{"formula": "ScTiIr", "sg": "P31m", "case": "neutral Ir vacancy (9-fold site), 27-atom cell", "xc": "MVS", "DOS near EF (about ±0.4 eV) [states/eV per atom]": 0.925}
{"formula": "TaMoN", "sg": "No. 129", "case": "selenium dopant on a nitrogen site, x_Se = 6.25%", "xc": "r²SCAN+SOC", "DOS near EF (about ±0.4 eV) [states/eV per atom]": 0.281}
{"formula": "Fe5Ge3", "sg": "No. 15", "case": "molybdenum dopant on an iron site (site 1 of 3), site fraction 1/20", "xc": "DFT-LDA", "DOS near EF (about ±0.4 eV) [states/eV per atom]": 0.838, "spin polarization P close to the Fermi level [%]": -37.80, "net spin magnetisation per cell [μ_B]": 41.29, "maximum local spin moment [μ_B]": 2.494}
{"formula": "TiTaNbRh", "sg": "P4mm", "xc": "r2SCAN meta-GGA", "DOS near EF (about ±0.4 eV) [states/eV per atom]": 0.757}
{"formula": "Mg2IrSi2", "sg": "No. 127", "xc": "HSE12s", "DOS near EF (about ±0.4 eV) [states/eV per atom]": 0.138}
{"formula": "Pt2Ni5Al7", "sg": "No. 10", "xc": "TPSS", "DOS near EF (about ±0.4 eV) [states/eV per atom]": 0.397}
{"formula": "Ni6In2BiSb", "sg": "No. 187", "case": "neutral antimony-on-indium antisite defect, simulation box of 30 atoms", "xc": "MS0", "DOS near EF (about ±0.4 eV) [states/eV per atom]": 0.542}
{"formula": "L10 titanium aluminide", "case": "lead dopant on an aluminum site, site fraction 1/16", "xc": "TM", "DOS near EF (about ±0.4 eV) [states/eV per atom]": 0.842}
{"formula": "ordered Zr0.75Ti0.25N", "sg": "No. 139", "xc": "DFT-LDA", "DOS near EF (about ±0.4 eV) [states/eV per atom]": 0.399}
{"formula": "ordered Sr0.25Ca0.75Cu", "sg": "No. 156", "case": "silver dopant on a copper site (site 2 of 4), site fraction 1/16", "xc": "r2SCAN meta-GGA", "DOS near EF (about ±0.4 eV) [states/eV per atom]": 0.583}
{"formula": "TaRhCu3Ni", "sg": "No. 160", "xc": "DFT (PBEsol)", "DOS near EF (about ±0.4 eV) [states/eV per atom]": 0.609, "G_VRH [GPa]": 99.75, "E_VRH [GPa]": 261.5, "highest Gamma-point phonon wavenumber of the calculated cell [cm^-1]": 415.1, "ΔH_mix relative to TaRhNi4 (F-43m) and TaRhCu4 (F-43m) [meV atom⁻¹]": 12.10, "isotropic Poisson ratio (VRH)": 0.311}
{"formula": "Sc2Si3", "sg": "Fdd2", "case": "Lu substituting for Sc, 1 in 12", "xc": "rev-vdW-DF2", "DOS near EF (about ±0.4 eV) [states/eV per atom]": 0.391}
{"formula": "iridium monoboride", "sg": "No. 62", "case": "(010) facet, thickness t = 3.8 Å", "xc": "r2SCAN meta-GGA", "DOS near EF (about ±0.4 eV) [states/eV per atom]": 0.341}
{"formula": "ScCu2Ga3", "sg": "No. 191", "xc": "mBEEF", "DOS near EF (about ±0.4 eV) [states/eV per atom]": 0.290}
{"formula": "WSi5C6", "sg": "No. 3", "case": "phosphorus dopant on a carbon site (next to 3 Si and 1 W), site fraction 1/12", "xc": "DFT-LDA", "DOS near EF (about ±0.4 eV) [states/eV per atom]": 0.329}
{"formula": "ordered W0.25Mo0.75Ru3", "sg": "No. 187", "case": "neutral ruthenium-site vacancy (next to 3 Mo, 8 Ru and 1 W), simulation box of 48 atoms", "xc": "DFT (PBEsol)", "DOS near EF (about ±0.4 eV) [states/eV per atom]": 0.980}
{"formula": "Cu2Sn", "sg": "No. 129", "case": "indium dopant on a tin site, site fraction 1/8", "xc": "HISS", "DOS near EF (about ±0.4 eV) [states/eV per atom]": 0.244}
{"formula": "Cu17In2", "sg": "R-3m", "case": "Ge substituting for In, 1 in 4", "xc": "DFT (PBEsol)", "DOS near EF (about ±0.4 eV) [states/eV per atom]": 0.347}
{"formula": "La2Rh2In", "sg": "No. 64", "xc": "DFT (PBEsol)", "DOS near EF (about ±0.4 eV) [states/eV per atom]": 0.760}
{"formula": "Ti3Pt", "sg": "Pm-3n", "case": "Ge substituting for Ti, 1 in 24", "xc": "DFT (PBEsol)", "DOS near EF (about ±0.4 eV) [states/eV per atom]": 1.125}
{"formula": "Co2PdSe4", "sg": "No. 12", "xc": "SCAN", "DOS near EF (about ±0.4 eV) [states/eV per atom]": 0.434}
{"formula": "TaNb2MoS8", "sg": "P1", "case": "Sb substituting for Nb (site 2 of 2), 1 in 4", "xc": "MS-PBEl", "DOS near EF (about ±0.4 eV) [states/eV per atom]": 0.488}
{"formula": "Mg2Ni3In", "sg": "P63/mmc", "case": "neutral Mg-on-In antisite, 36-atom cell", "xc": "DFT (PBEsol)", "DOS near EF (about ±0.4 eV) [states/eV per atom]": 0.685}
{"formula": "MoRu4Al3", "sg": "No. 139", "case": "iridium dopant on a ruthenium site, site fraction 1/16", "xc": "HSE06 hybrid DFT", "remark": "doubtful", "DOS near EF (about ±0.4 eV) [states/eV per atom]": 0.217}
{"formula": "MgY3Pd4", "sg": "No. 123", "xc": "r²SCAN+SOC", "DOS near EF (about ±0.4 eV) [states/eV per atom]": 0.492}
{"formula": "SrCoRuGe2", "sg": "I-4m2", "case": "neutral Ge vacancy, 25-atom cell", "xc": "DFT (PBEsol)", "DOS near EF (about ±0.4 eV) [states/eV per atom]": 0.610}
{"formula": "AuAg2Sn", "sg": "No. 119", "xc": "r²SCAN+SOC", "DOS near EF (about ±0.4 eV) [states/eV per atom]": 0.240}
{"formula": "Y3SeS2", "sg": "No. 164", "xc": "WC", "DOS near EF (about ±0.4 eV) [states/eV per atom]": 0.485}
{"formula": "MgAuCu2", "sg": "P4/mmm", "case": "neutral Mg-on-Au antisite, 32-atom cell", "xc": "DFT (PBEsol)", "DOS near EF (about ±0.4 eV) [states/eV per atom]": 0.308}
{"formula": "BaMg2AgGa", "sg": "No. 107", "case": "neutral barium-site vacancy, simulation box of 25 atoms", "xc": "r2SCAN meta-GGA", "DOS near EF (about ±0.4 eV) [states/eV per atom]": 0.582}
{"formula": "W2TiMoTe8", "sg": "P-6m2", "case": "neutral O interstitial, 36-atom cell", "xc": "r²SCAN+rVV10", "DOS near EF (about ±0.4 eV) [states/eV per atom]": 0.267}
{"formula": "Ca2Ru2O7", "sg": "No. 141", "case": "sulfur dopant on an oxygen site (next to 4 Ca), site fraction 1/28", "xc": "HSE06 hybrid DFT", "DOS near EF (about ±0.4 eV) [states/eV per atom]": 0.333}